At the r2SCAN meta-GGA level, ordered In$_{0.8}$Al$_{0.2}$N (Imm2) shows a calculated electronic band gap of 0.4 eV.

At the HSE06 hybrid DFT level, SnGe3 (R3m) (+1% biaxial strain in the (0001) plane) shows a calculated electronic band gap of 0.0 eV.

According to PBE0, ordered Sn0.5Ge0.5S0.25Te0.25Se0.5 (Pm) has a calculated electronic band gap of 1.6 eV.

According to rVV10, SbI$_{3}$Br$_{2}$Cl$_{6}$ (P$\bar{1}$) (at 6 GPa) has a calculated electronic band gap of 0.4 eV.

At the DFT (PBEsol) level, InAlP2 (P3m1) (-1.5% biaxial strain in the (0001) plane) shows a calculated electronic band gap of 1.2 eV. In the lab, Al0.5In0.5P (alloy, F-43m) shows a smallest direct gap of 2.61 eV (film, 6e+17 carriers per cm³, p-type cladding layer in laser structure, photoreflectance).

At the ωB97X level, BaSr$_{3}$Mg$_{2}$As$_{2}$P$_{2}$ (Cm) shows a calculated electronic band gap of 6.0 eV.

At the DFT (PBEsol) level, In2GaAlP4 (I-4) shows a calculated electronic band gap of 1.4 eV. Experimentally, Al0.25Ga0.25In0.5P (alloy, F-43m) has a band gap of 2.25 eV (disordered alloy, at direct-indirect crossover composition).

According to HSE06 hybrid DFT, intermetallic Hf$_{3}$TiIn (Imm2) has a calculated electronic band gap of 0.0 eV.

According to LDA (VWN), the beryllium zinc telluride BeZn$_{3}$Te$_{4}$ (P$\bar{4}$3m) (+3% biaxial strain in the (001) plane) has a calculated electronic band gap of 1.2 eV.

At the M06-SX level, intermetallic TaCu$_{2}$Ga$_{3}$ (P4/mmm) shows a calculated electronic band gap of 0.0 eV.

According to HSE06 hybrid DFT, B3NP2 (Imm2) (+3% uniaxial strain along [010]) has a calculated electronic band gap of 1.4 eV.

According to mTASK, ordered CdS0.2Se0.2Te0.6 (R3m) (uniaxial strain ε = -0.8% along [0001]) has a calculated electronic band gap of 1.6 eV.